[r2SCAN+rVV10] amorphous Al–Hf–Si–O–N (23.9 at.% Al, 10.5 at.% Hf, 6.1 at.% Si, 40.5 at.% O and 19 at.% N) (remark: a learned potential made the glass): isochoric specific heat capacity from harmonic phonons at 100 K = 0.149 J g⁻¹ K⁻¹, isochoric specific heat capacity from harmonic phonons at 150 K = 0.246 J g⁻¹ K⁻¹, isochoric specific heat capacity from harmonic phonons at 200 K = 0.331 J g⁻¹ K⁻¹, isochoric specific heat capacity from harmonic phonons at 250 K = 0.401 J g⁻¹ K⁻¹, isochoric specific heat capacity from harmonic phonons at room temperature = 0.456 J g⁻¹ K⁻¹, isochoric specific heat capacity from harmonic phonons at 400 K = 0.533 J g⁻¹ K⁻¹